Simulation summary

With r²SCAN+rVV10, we obtain for a free-standing (100) film of 4 cation layers cut from polar orthorhombic (Pca21) Hf0.5Zr0.5O2 (polar axis c, Hf and Zr in alternate planes, with 2 H2O taken up on each face per 26 Å² cell) (remark: not checked against measurements; sensitive to the arrangement of H) a ΔE<sub>vac</sub> (P+ surface minus P− surface) of -0.26 eV.